DFT (r2SCAN) gives Au4Sn3 [I-43d] a plasma frequency of 5.62 eV, a rms Fermi velocity of 8.04 ×10⁵ m/s and a resistivity times mean free path of 13.5 ×10⁻¹⁶ Ω m². DFT (r2SCAN) predicts that the lithium copper gallium germanide Li$_4$Cu$_2$GaGe [P-4m2] has an electrons per atom (filled shells, Cu 3d) of 9.7, a band centre from the Fermi level (filled shells, Cu 3d) of -3.07 eV, an electrons per atom (filled shells, Ga 4s) of 1.4, a band centre from the Fermi level (filled shells, Ga 4s) of -6.45 eV, an electrons per atom (filled shells, Ga 4p) of 3.0 and a band centre from the Fermi level (filled shells, Ga 4p) of -2.16 eV.